[HSEsol] CsMgP in P4/nmm, No. 129: calculated bandgap = 1.93 eV
[AMSET (on r2SCAN's bands)] Ca₂BeN₂ in I4/mmm, No. 139, wavelength: 450, thickness: 1000, diameter: 30, bias: 2, gap: HSE06, bands: semilocal: electron mobility in the photodiode = 137.7 cm2/V·s, hole mobility in the photodiode = 24.2 cm2/V·s
[r2SCAN meta-GGA] Ho₃Rh₃Ga₈ in Immm, No. 71: average volume per atom = 17.6 Å³/atom
[r2SCAN meta-GGA] LuMnSi in Pnma, (102) surface: surface energy per unit area = 1.68 J/m²
[r2SCAN meta-GGA] Co₂AlSi₂ in P3̄m1, No. 164: upshift of the highest-wavenumber Raman line at 1% compressive linear strain = 21.2 cm^-1
[HSE06 hybrid DFT] CuAu-ordered In₀.₅Al₀.₅As: κph(300 K) along a from HSE06 Boltzmann transport calculations = 28.59 W m⁻¹ K⁻¹, κ_lat along the b axis at 300 K from the phonon Boltzmann equation in HSE06 = 28.59 W m⁻¹ K⁻¹, lattice thermal cond. κ_latt ∥ c (T = 300 K, HSE06, Boltzmann eq.) = 21.18 W m⁻¹ K⁻¹, cutoff MFP giving half of the total lattice thermal conductivity at 300 K by the BTE with the HSE06 hybrid functional = 221.8 nm, average isotopically pure lattice thermal conductivity at 300 K (BTE, HSE06) = 26.19 W m⁻¹ K⁻¹, 4ph share of the total scattering rate of heat-carrying phonons at 300 K (HSE06 phonon BTE) = 13.1 %
[Meep, on r2SCAN+U with the gap of HSE06] BiNiO3 in P-1: extinction ratio of the wire-grid polariser at a wavelength of 365 nm = 7.5 dB, WGP transmission T (λ = 365 nm) = 79 %
[r2SCAN meta-GGA] TiNb₂C₂ in P3̄m1, No. 164: density ρ = 6.78 g/cm^3, decomposition energy ΔEd (compound minus competing phases) = 66 meV atom⁻¹, E_coh = 7.23 eV/atom, electronic DOS g(EF) = 0.64 per eV per atom